Computed values

At the harmonic transition-state theory on rev-vdW-DF2 level, the reaction SiH3N(CH3)2* → N(CH3)2* + SiH3* on Si-terminated IrSi(011) (axes b < a < c) precovered with 7.6 Cl per nm² (supercell area of 1.57 nm²) (remark: this method missed its lab check on clean surfaces' barriers; it may split as it lands; the layer rearranges into a higher form than its reference, and a lower one may exist; may be too fast, as any rise to the separated fragments isn't counted) shows a log₁₀ of the forward rate constant kf (s⁻¹) at 200 °C of -10.2, a log₁₀ of the forward rate constant kf (s⁻¹) at 300 °C of -6.7 and a log₁₀ of the forward rate constant kf (s⁻¹) at 400 °C of -4.2.